DFT results

| compound | symmetry | method | valley splitting of the valence edge in r2SCAN [meV] |
|---|---|---|---|
| HgCd3Te4 | P-43m | r²SCAN with spin-orbit coupling | 0.000 |
| chalcopyrite BeSnAs2 | I-42d | r²SCAN with spin-orbit coupling | 0.000 |